Calculated properties

Calculations on a free-standing (001) film of 6 cation layers cut from monoclinic (P21/c) HfO2 (bare) with r²SCAN+rVV10 (remark: not checked against measurements; the k-mesh can miss a band edge) yield an electron affinity (from the bulk band edge, mean of both faces) of 3.23 eV.
With binary-encounter-Bethe (BEB) theory on Hartree-Fock orbitals with an ωB97M-V threshold, we obtain for gaseous GeFBr (name: bromofluorogermylene) (remark: not checked against measurements) an electron-impact ionization rate coefficient (Maxwellian electrons, kT = 2 eV) of 2.1e-16 m³/s, an electron-impact ionization rate coefficient (Maxwellian electrons, kT = 3 eV) of 1.8e-15 m³/s, an electron-impact ionization rate coefficient (Maxwellian electrons, kT = 5 eV) of 1.2e-14 m³/s and an electron-impact ionization rate coefficient (Maxwellian electrons, kT = 10 eV) of 5.9e-14 m³/s.
Calculations on a 3-atom Mo cluster on the bare α-Al$_2$O$_3$(0001) surface (not reacted with the substrate) with DFT (PBEsol) (remark: the same calculation in r2SCAN+rVV10 missed its lab check; the flat form isn't level) yield an energy of the heaped or upright form less the flat-lying form of 0.26 eV.
With HSE06 ΔSCF on r²SCAN+rVV10 geometries, we obtain for a surface Zn atom (bonded to 2 O, and to C of the adsorbate; 2.9 Å below the adsorbate-free surface's top heavy atom) beside intact adsorbed hexafluorobutadiene on bare a-InGaZnO$_4$ (surface concentration Γ = 0.86 nm⁻²) (remark: its lab check passed, but had no case like this; one small patch, and a learned potential made the glass; a bond of the surface opens) a core-level Zn 2p3/2 binding-energy shift (relative to the substrate's own line) of 0.45 eV.
Calculations on the gas-phase dissociation AlMe3(NH3) → AlMe2(NH3) + CH3 with CCSD(T)//ωB97X-D3(BJ) (remark: not checked against measurements) yield a bond dissociation energy at 0 K of 3.66 eV.
With RPBE, we obtain for CaCu5-type SrCu$_5$ (remark: not checked against measurements) a product ρλ of resistivity and mean free path (constant mean free path, along a) of 15.3 ×10⁻¹⁶ Ω m², a product ρλ of resistivity and mean free path (constant mean free path, along c) of 7.50 ×10⁻¹⁶ Ω m² and a product ρλ of resistivity and mean free path (constant mean free path, averaged over directions) of 11.4 ×10⁻¹⁶ Ω m².
Calculations on the first transition state in the aqueous cleavage of the Si-N bond of Si(NH2)2F-NHSiH3 (a cluster model of silicon nitride) by two HF (3 further explicit waters, etchant at 1 mol/L, its parts already together, associative path; at this point: Si-F forms and H transfer) with B3LYP-D4/C-PCM yield a Si-N distance (bond to the leaving group) of 1.694 Å, a magnitude of the imaginary frequency of 40 cm-1, a Si-F distance (forming bond) of 2.591 Å and an angle between the forming bond and the bond to the leaving group of 80 degrees.
Calculations on an O atom (bonded to 3 In and 1 Zn; 3.20 Å from the defect) at interstitial H (charge -1; as H on metal; nearest metals Ga at 1.7 Å, In at 1.9 Å, In at 3.0 Å, Ga at 3.0 Å and In at 3.2 Å) in amorphous In-Ga-Zn oxide (In:Ga:Zn = 2:1:2) with r2SCAN meta-GGA (remark: not checked against measurements; a learned potential made the glass; usually not the lowest form at this charge; without the cell's charged background, about 0.2 eV higher per unit of positive charge; with the core hole its sign may differ) yield an initial-state O 1s binding-energy shift (relative to its element's mean in the defect-free film) of 0.10 eV and an initial-state O 1s binding-energy shift (relative to the same atom without the defect) of -0.02 eV.